Calculated properties

We ran r2SCAN meta-GGA on Mg4IrPd3 (space group P4/mmm, #123) and found that its computed band gap with spin-orbit coupling is 0.00 eV. When Ta3Nb4 (space group I4/mmm, #139) is calculated with r2SCAN meta-GGA, the computed band gap with spin-orbit coupling is 0.00 eV. When Sc3TaRh4 (space group P4/mmm, #123) is calculated with r2SCAN meta-GGA, the computed band gap with spin-orbit coupling is 0.00 eV. When Hf5Ru4Zn (space group P4/mmm) is calculated with r2SCAN meta-GGA, the computed band gap with spin-orbit coupling is 0.00 eV. We ran r2SCAN meta-GGA on Y5UN6 (space group C2/m) and found that its computed band gap with spin-orbit coupling is 0.00 eV. We ran r2SCAN meta-GGA on Y2CuAuSn2 (space group Pm, #6) and found that its computed band gap with spin-orbit coupling is 0.00 eV. We ran r2SCAN+rVV10 on Tl3PaSb3S8 (space group R-3m, #166) and found that its computed band gap with spin-orbit coupling is 0.00 eV. When Y6GeTe2Se3 (space group C2/m, #12) is calculated with r2SCAN+rVV10, the computed band gap with spin-orbit coupling is 0.00 eV. When LaAuGa (space group P-6m2, #187) is calculated with r2SCAN meta-GGA, the computed band gap with spin-orbit coupling is 0.00 eV. We ran r2SCAN+rVV10 on AgMgIn2Te4 (space group Fmm2) and found that its computed band gap with spin-orbit coupling is 0.00 eV. We ran HSE06 hybrid DFT on AuInZrTe3 (space group Cmcm, #63) and found that its computed band gap with spin-orbit coupling is 0.00 eV. When MgPdPtAg (space group Pmmm) is calculated with r2SCAN meta-GGA, the computed band gap with spin-orbit coupling is 0.00 eV. We ran r2SCAN+rVV10 on BaPt2Bi2 (space group P21/m, #11) and found that its computed band gap with spin-orbit coupling is 0.00 eV. When LaPtSb (space group P3m1) is calculated with HSE06 hybrid DFT, the computed band gap with spin-orbit coupling is 0.00 eV. We ran r2SCAN meta-GGA on Ti4AuSi4 (space group C2/m, #12) and found that its computed band gap with spin-orbit coupling is 0.00 eV. When Ba2SrSb2 (space group P4/mbm, #127) is calculated with HSE06 hybrid DFT, the computed band gap with spin-orbit coupling is 0.07 eV.